Crystal, Symmetry, Case, Functional, Computed band gap [eV], experimental value
GeBi2Te4, R-3m, "-1.5% strain along the [0001] axis, no transverse cell relaxation", hybrid DFT (HSE06), 0.92, unstrained GeBi2Te4 (R-3m): band gap 0.18 eV
Zr2ZnAl, P4/mmm, -, optPBE-vdW, 0.00, -